DFT results

The (1 1 0) facet of Pt (platinum) (I4/mmm, tetragonal) (film 21.3 angstroms in thickness) was studied in WC (remark: doubtful: it includes the strain energy of another functional's geometry), where its surface energy equals 1.73 J/m2. As measured, Pt (Fm-3m) has a mean surface energy of 2.28 J/m² (solid at melting point).
Within r2SCAN+rVV10, a 2D sheet of Mn2SnS6 (C2/m, monoclinic) (thickness of 2 layers) is found to have a largest spin moment on one atom of 3.157 μB.